crystal & case & method & remark & reaction energy E$_{rxn}$, non-interacting separate adsorbates [eV] \\
\hline
the reaction Sc(MeCp)3* + H* → Sc(MeCp)2* + MeCpH* on Al/Sc-terminated Al3Sc(111) & MeCpH: 1-methylcyclopentadiene & r2SCAN+rVV10//rev-vdW-DF2 & this method puts whole depositions too far uphill & 0.02 \\
AlF$_3$(a) → AlF$_2$(a) + F(a) on the Ru(0001) facet & - & optB88-vdW//rev-vdW-DF2 & this method puts whole depositions too far uphill & 0.93 \\